Computed values

Co₂PtNi intermetallic (Pmmm), Cᵢ[0] center, 32-atom supercell / DFT-PBEsol / density of states within about 0.4 eV of the Fermi energy: 1.125 states/eV per atom / spin polarisation in the vicinity of the Fermi level: -62.38 % / largest local magnetic moment (spin contribution): 1.784 Bohr magnetons
In5GaPAs5 (Cm) / SevenNet-l3i5 (machine-learned potential) / K0: 51 GPa